{"compound": "clean (100) surface of TiN", "system": "one impact of a neutral 35 eV Ar atom, normal-incidence trajectory aimed 0.1 Å off the highest atom (N), 0.10 Å from N at the top and 0.10 Å from Ti at depth 2.2 Å below the top, slab at 0 K, depths from the highest host atom, positive downward", "method": "r2SCAN molecular dynamics", "remark": "one trajectory, not a mean", "ΔE_pot(t = 1 fs) [eV]": -0.03, "ΔE_pot(t = 6 fs) [eV]": 0.10, "ΔE_pot(t = 11 fs) [eV]": 1.25, "ΔE_pot(t = 16.3 fs) [eV]": 6.81, "ΔE_pot(t = 22.6 fs) [eV]": 14.29, "ΔE_pot(t = 25.4 fs) [eV]": 17.77}
{"compound": "Ge(100)-(2×1):OH,H (one OH and one H per dimer, same-side OH ordering along the row)", "system": "recoil ejection of H from the surface, single trajectory, H bonded to 1 surface Ge atom and 0.66 Å lower than the highest atom, given 3.303 eV of kinetic energy along the outward normal, 1.28 nm² supercell, T = 0 K", "method": "r2SCAN molecular dynamics", "ΔE_pot(t = 2.27 fs) [eV]": 1.02, "ΔE_pot(t = 5.27 fs) [eV]": 2.27, "ΔE_pot(t = 9.77 fs) [eV]": 2.79, "ΔE_pot(t = 16.11 fs) [eV]": 3.01}
{"compound": "H/Si(100)-(2×1) (two H per dimer, one on each atom)", "system": "one impact of a neutral 25 eV Kr atom, perpendicular incidence, path 1.92 Å from one Si lying 1.2 Å below the top and 0.14 Å from a second Si lying 2.5 Å below the top, slab temperature 0 K, depths referenced to the highest host atom, positive downward", "method": "r2SCAN molecular dynamics", "remark": "one trajectory, not a mean", "ΔE_pot(t = 1.3 fs) [eV]": -0.02, "ΔE_pot(t = 9.8 fs) [eV]": 0.04, "ΔE_pot(t = 18.4 fs) [eV]": 0.23, "ΔE_pot(t = 27.1 fs) [eV]": 0.83, "ΔE_pot(t = 35.9 fs) [eV]": 2.75, "ΔE_pot(t = 45.4 fs) [eV]": 7.22}
{"compound": "chlorinated α-Al2O3(0001), with 5.1 terminal Cl and 5.1 bridging OH per nm²", "system": "recoil ejection of OH from the surface, 1.37 nm² cell, 0 K, one simulation of a 10.66 eV kick along the outward normal to the whole OH unit, which is anchored by 3 O-Al bonds and whose O sits 2.63 Å below the top atom", "method": "r2SCAN molecular dynamics", "ΔE_pot(t = 4.97 fs) [eV]": 1.02, "ΔE_pot(t = 10.11 fs) [eV]": 3.11, "ΔE_pot(t = 16.09 fs) [eV]": 5.63, "ΔE_pot(t = 24.46 fs) [eV]": 6.75, "ΔE_pot(t = 36.46 fs) [eV]": 7.07, "ΔE_pot(t = 49.96 fs) [eV]": 8.10}
{"compound": "HfO2(-111) (monoclinic), bare slab with 10.7 HBr per nm² added", "system": "recoil ejection of H3O from the surface, H3O given 6.125 eV along the outward surface normal as one unit, without covalent bonds to the substrate, O 1.57 Å beneath the top atom, 1.31 nm² cell, T = 0 K, one MD run", "method": "r2SCAN molecular dynamics", "ΔE_pot(t = 6.71 fs) [eV]": 0.28, "ΔE_pot(t = 13.71 fs) [eV]": 0.72, "ΔE_pot(t = 20.67 fs) [eV]": 0.79, "ΔE_pot(t = 27.59 fs) [eV]": 0.81, "ΔE_pot(t = 34.38 fs) [eV]": 1.05, "ΔE_pot(t = 42.41 fs) [eV]": 1.67}